{"formula": "SrGa2H6", "sg": "R3m", "xc": "HSE06+D3(BJ)", "theoretical VBM–CBM gap [eV]": 3.05}
{"formula": "ScB3N4", "sg": "P-4m2", "case": "on the lattice of AlB3N4", "xc": "r2SCAN", "theoretical VBM–CBM gap [eV]": 0.61}
{"formula": "Rh2CuAl", "sg": "P4/mmm", "xc": "HSE06", "remark": "doubtful: it includes the strain energy of another functional's geometry", "ΔEf [eV atom⁻¹]": -0.66}
{"formula": "TiRuRh2", "sg": "P4/mmm", "case": "on the lattice of TiRuNi2", "xc": "PBEsol", "DOS near EF (about ±0.2 eV) [states/eV per atom]": 0.972, "Fermi velocity averaged over the Fermi surface [10⁵ m/s]": 4.313, "ħω_p (directional average) [eV]": 7.389, "free-carrier plasma energy in the ab plane [eV]": 7.228, "c-axis Drude plasma frequency [eV]": 7.700, "ρ0λ averaged over transport directions [10⁻¹⁶ Ω m²]": 5.007}
{"formula": "Mg8Sr3Er", "sg": "P-4m2", "xc": "PET-OMat-S (machine-learned potential)", "transverse sound velocity vt of the polycrystalline aggregate [km s⁻¹]": 2.409, "Debye temperature from elastic wave velocities [K]": 257.7}
{"formula": "Na2HgTe2", "sg": "I4/mmm", "xc": "rMGGAC", "remark": "doubtful", "harmonic mean of the directional hole effective masses [m_e]": 0.859}
{"formula": "Pt9CdIn2", "sg": "P-3m1", "xc": "MACE-MPA-0 (machine-learned potential)", "remark": "without LO-TO splitting", "highest optical phonon frequency at Γ [cm-1]": 171}
{"formula": "CaAuO2", "sg": "C2/m", "xc": "rVV10", "cell volume per atom [Å³ per atom]": 14.5}
{"formula": "CaSrMgMoO6", "sg": "F-43m", "xc": "PBEsol", "remark": "doubtful", "harmonic mean of the directional hole effective masses [m_e]": 1.306}
{"formula": "TiPtAu", "sg": "I4mm", "xc": "PBEsol", "remark": "without LO-TO splitting", "highest optical phonon frequency at Γ [cm-1]": 225}
{"formula": "TaZrCGe", "sg": "P-6m2", "case": "lattice fixed to that of HfZrCGe", "xc": "r2SCAN", "DOS near EF (about ±0.2 eV) [states/eV per atom]": 0.555}
{"formula": "Pb3Zn2S5", "sg": "R3m", "xc": "HSE06", "theoretical smallest direct gap [eV]": 1.744}